compound  space group  system  functional  remark  result
non-crystalline In–Ga–Zn oxide with [In]:[Ga]:[Zn] = 4:1:1  -  O atom (bonded to 2 In and 1 Ga; 3.11 Å from the defect) (the higher in coupling of 2 such) at an O vacancy (charge +2; the missing O was bonded to 3 In; nearest metals In at 2.3 Å, In at 2.5 Å, In at 2.8 Å, In at 3.0 Å and In at 3.1 Å)  HSE06 on r2SCAN geometries  such values missed their lab check; a learned potential made the glass  electric quadrupole coupling constant C_Q of the O-17 nucleus 6.01 MHz
CH2CH adsorbed on Si/Ti-terminated Ti5Si3(0001)  -  -  rev-vdW-DF2  this method missed its lab check; the program warned about an electronic state; some starts fell apart, so it may be short-lived  formation energy with CH$_4$(g) and H$_2$(g) as reference states 0.68 eV
amorphous In-Ga-Zn oxide (In:Ga:Zn = 2:1:2)  -  O atom (neighbours Ga at 1.84 Å (which has 4 O), Zn at 1.97 Å (3 O), In at 2.08 Å (4 O); 2.7 Å from the defect) at an O vacancy holding one H (charge +1; as H on metal; the missing O was bonded to 2 In and 1 Zn; nearest metals In at 2.0 Å, Zn at 2.1 Å, In at 2.1 Å, Zn at 2.9 Å and Ga at 3.6 Å)  HSE06 ΔSCF on r2SCAN geometries  not checked against measurements; a learned potential made the glass; without the cell's charged background, about 0.2 eV higher per unit of positive charge  E$_B$(O 1s) − ⟨E$_B$(O 1s, defect-free film)⟩ 0.32 eV
gaseous MoCl2(NMe2)  -  name: dichloro(dimethylamido)molybdenum  binary-encounter-Bethe (BEB) theory on Hartree-Fock orbitals with an ωB97M-V threshold  not checked against measurements  total EI cross section (10 eV) 0.158 Å²
the gas-phase protolysis Ni(CH2CHCH2)Cp + (CH3)3CNH2 → Ni((CH3)3CNH)Cp + CH3CHCH2  -  -  transition-state theory with Eckart tunneling on ωB97M-V//ωB97X-D3(BJ)  this method missed its lab check on rates; needs a change of spin, so may be far slower  decadic logarithm of the infinite-pressure rate coefficient in cm³ s⁻¹ molecule⁻¹ for the triplet route at 100 °C -26.8; decadic logarithm of the infinite-pressure rate coefficient in cm³ s⁻¹ molecule⁻¹ for the triplet route at 200 °C -24.3; decadic logarithm of the infinite-pressure rate coefficient in cm³ s⁻¹ molecule⁻¹ for the triplet route at 300 °C -22.7; decadic logarithm of the infinite-pressure rate coefficient in cm³ s⁻¹ molecule⁻¹ for the triplet route at 400 °C -21.5
reaction cyclo[C(CH)CHCHCHCH]* → cyclo[CCHCHCHCH]* + CH* on Si-terminated HfSi(210) (axes b < c < a)  -  -  harmonic transition-state theory on RPBE//rev-vdW-DF2  -  base-10 logarithm of the forward reaction rate constant in s⁻¹ at 200 °C -3.8; base-10 logarithm of the forward reaction rate constant in s⁻¹ at 300 °C -0.8; base-10 logarithm of the forward reaction rate constant in s⁻¹ at 400 °C 1.3; log10 k$_b$ (s⁻¹ per site, unit coverages) at 300 °C -3.5
an extra Fe atom in fluorosilicate glass (SiOF) with 7% F  -  charge +3, Fermi level at mid-gap, mean over cells' lowest sites  r2SCAN+rVV10 on r2SCAN geometries  not checked against measurements; the glass is a bond-switching model  solution energy relative to bulk Fe 8.18 eV; solution energy referenced to the isolated Fe atom 3.30 eV
single Ni adatom on fully H-passivated 4H-SiC(0001), one H on every outermost Si atom  -  -  transition-state theory on PBEsol with r2SCAN+rVV10's prefactor  the same calculation in r2SCAN+rVV10 missed its lab check on barriers  Γ$_{hop}$ per path in the easiest direction at 25 °C 110 s⁻¹; Γ$_{hop}$ per path in the easiest direction at 100 °C 16000 s⁻¹; Γ$_{hop}$ per path in the easiest direction at 250 °C 4.4e+06 s⁻¹; Γ$_{hop}$ per path in the easiest direction at 400 °C 1e+08 s⁻¹
CuAu-I ordered InGaAs2  P-4m2  In on As's site, an ordered alloy, in its lowest form at each charge  DD-r2SCAN  the spin is unsure; not checked against measurements  minimum eigenvalue of the elastic dipole tensor P(q = +1), electron chemical potential at the VBM (positive for a defect that expands the host) -1.6 eV; intermediate principal value of the force dipole tensor (elastic dipole, positive for dilation of the crystal) in the +1 charge state, E$_F$ at the valence band top 5.9 eV; largest eigenvalue of the defect force-dipole tensor at charge +1, with the Fermi level at the valence band edge (positive when the defect expands the lattice) 14.3 eV
SiO$_2$ film on the Si(001) substrate in model 3  -  Si atom (bonded to 1 H at 1.48 Å and 3 Si at 2.32 to 2.33 Å; bonded to the added H; 2.1 Å into the Si from the interface) at a Si vacancy with added 2 H (charge -1; spin moment 1 μB; 3.4 Å into the Si from the interface) in a stack  r2SCAN ΔSCF on HSE06 geometries  atoms' shifts narrowly missed their lab check; one small model of the interface; the mean of any spin-split line; the frozen core made Si's shifts 12% too large in test molecules  change in the same atom's Si 2p binding energy on introducing the defect -0.38 eV
α-Ga$_2$O$_3$ (R-3c) doped with Hf on 3.12% of the Ga sites (1.3×10²¹ cm⁻³)  -  regularly spaced neutral dopants, constrained to the pristine r2SCAN cell, no SO coupling  HSE06 on r2SCAN geometries  not checked against measurements  mean energy E$_d$ − E$_v$ of the Hf-derived d level within the conduction band 7.37 eV; lowest energy of the hafnium d level in the conduction band, referenced to the top of the valence band 7.29 eV; top of the Hf d states in the conduction band, measured from the valence band maximum 7.46 eV; occupied fraction of the conduction-band hafnium d level 0.0 %; fraction of the conduction-band Hf d level localized on Hf 61 %
amorphous oxide of Ga and Zn in the atomic ratio 2:1  -  Ga atom (bonded to 5 O; 3.68 Å from the defect) at an O vacancy (charge 0; the missing O was bonded to 2 Ga and 1 Zn; nearest metals Ga at 1.4 Å, Zn at 1.7 Å, Ga at 1.8 Å, Zn at 3.3 Å and Ga at 3.5 Å)  r2SCAN  not checked against measurements; a learned potential made the glass; with the core hole its sign may differ  initial-state Ga 1s core-level shift (CLS) from the mean Ga binding energy in the defect-free film -0.14 eV; defect-induced initial-state shift in the Ga 1s binding energy of the same atom 0.06 eV
WC  P-6m2  WC-type structure, under a constant hydrostatic pressure of 4 GPa, in tension along [0001], other stresses relaxed, stress and strain counted from the hydrostatic state  r2SCAN  past the first instability in r2SCAN  enthalpy per atom at 30% tensile strain relative to zero strain 1520.5 meV per atom; enthalpy per atom at 32.5% tensile strain relative to zero strain 1687.9 meV per atom; enthalpy per atom at 35% tensile strain relative to zero strain 1850.4 meV per atom
Os  P6$_3$/mmc  vacancy-mediated Ti diffusion, on the Os sublattice, in a pair with one Os vacancy  PBEsol on r2SCAN geometries  the same calculation in r2SCAN missed its lab check on differences between solutes  intrinsic diffusion activation energy (equilibrium vacancies) 6.63 eV; Q at fixed vacancy concentration 3.15 eV
PtSi  Pnma  (100) surface, MnP-type structure (b < a < c), 16.8 Å slab relaxed in a 1×1 cell, cleaved between atomic planes 0.81 Å apart, Si-terminated on both sides, Si atom 1.82 Å below the outermost atom  r2SCAN  in r2SCAN the structure is unstable, or nearly so, even before it's strained  z − z$_{bulk}$ (z along the outward surface normal) 0.12 Å; lateral displacement relative to the bulk-terminated position 0.07 Å; net Bader charge 1.58 e; shortest Si-Pt interatomic distance 2.34 Å
unsaturated bond on a Ge atom bonded to three O atoms, close to the interface of GeO$_2$ on Ge(001)  -  3.7 Å into the amorphous GeO2 from interface 2, total charge 0, reaction: Ge-H + HCl → Ge-Cl + H2  r2SCAN + harmonic transition-state theory  one path at one site in one model; an end point may not be fully relaxed; only H's modes are counted; no tunnelling; not checked against measurements  kinetic isotope effect on the reverse rate constant, k$_H$/k$_D$, at 125 °C 2.5; kinetic isotope effect on the reverse rate constant, k$_H$/k$_D$, at 400 °C 2.2